Within transition-state theory on rev-vdW-DF2//r2SCAN+rVV10 (no better than guessing on published processes), the initial uptake of (2,4-dimethylpentadienyl)(ethylcyclopentadienyl)ruthenium with no inhibitor on clean Ru(0001) versus OH/NH-terminated β-Si3N4(0001) (6.0 and 6.0 nm⁻², respectively) (p_precursor = 10 Pa) (remark: this method missed its lab check on sticking probabilities; first steps on ideal surfaces, not a film's selectivity; the slab has a lower form; this approach missed its lab check on selectivity; uptake on Ru(0001) may be too high) is found to have an orders of magnitude in uptake-rate ratio, Ru(0001) over hydroxylated Si3N4, at 150 °C of 12.8, an orders of magnitude in uptake-rate ratio, Ru(0001) over hydroxylated Si3N4, at 250 °C of 10.0 and an orders of magnitude in uptake-rate ratio, Ru(0001) over hydroxylated Si3N4, at 350 °C of 8.2.